{"compound": "NiCu₃Al₄ intermetallic", "space_group": "P4/mmm, tetragonal", "method": "PBEsol", "lowest zone-center optical phonon frequency (negative if imaginary) [cm^-1]": 100.2}
{"compound": "MoPt₂Co intermetallic", "space_group": "P4/mmm, tetragonal", "method": "EAM (force field)", "mean atomic volume [Å³ per atom]": 14}
{"compound": "Ta₃W₆Nb₂Mo intermetallic", "space_group": "Immm, orthorhombic", "method": "r2SCAN+D3(BJ)-ATM+SOC", "formation energy per atom [eV/atom]": -0.1}
{"compound": "ordered AlSI₀.₅Br₀.₅", "space_group": "P1, triclinic", "method": "HSE06+D3", "mean atomic volume [Å³ per atom]": 30}
{"compound": "Cr₂Ir intermetallic", "space_group": "Fd-3m, cubic", "method": "PBEsol", "electronic DOS in a window of about ±0.2 eV centered on the Fermi energy [states/eV per atom]": 0.729}
{"compound": "RbMoTeO₆", "space_group": "P312, trigonal", "system": "+1% uniaxial strain along [0001], other dimensions held", "method": "HSE06", "electronic DOS in a window of about ±0.2 eV centered on the Fermi energy [states/eV per atom]": 0.167}
{"compound": "ZrPtGa intermetallic", "space_group": "P6₃/mmc, hexagonal", "system": "-0.75% uniaxial strain along [11-20]", "method": "HSE06", "mean atomic volume [Å³ per atom]": 17}
{"compound": "GaAlB2P4", "space_group": "Cm", "method": "PET-MAD-S 1.6 (machine-learned potential)", "formation energy per atom [eV/atom]": -0.4}
{"compound": "ordered CdAs₀.₅P₁.₅", "space_group": "C2, monoclinic", "method": "PBEsol", "me* [m₀]": 0.28}
{"compound": "PtLiZn", "space_group": "I4mm", "system": "on the lattice of PtAuZn", "method": "r2SCAN", "electronic DOS in a window of about ±0.2 eV centered on the Fermi energy [states/eV per atom]": 0.252, "average band velocity magnitude at EF [10⁵ m/s]": 8.915, "Drude plasma energy ħω_p averaged over directions [eV]": 6.066, "ωp (basal plane) [eV]": 6.423, "c-axis unscreened plasma energy [eV]": 5.279, "directionally averaged resistivity–mean free path product [10⁻¹⁶ Ω m²]": 12.66}
{"compound": "indium oxide In₂O₃", "space_group": "Pbcn, orthorhombic", "system": "+1.5% biaxial strain in the (010) plane", "method": "HSE06", "lowest zone-center optical phonon frequency (negative if imaginary) [cm^-1]": 96.23}
{"compound": "In₅GaAs₂P₄", "space_group": "C2, monoclinic", "method": "r2SCAN", "mean atomic volume [Å³ per atom]": 26}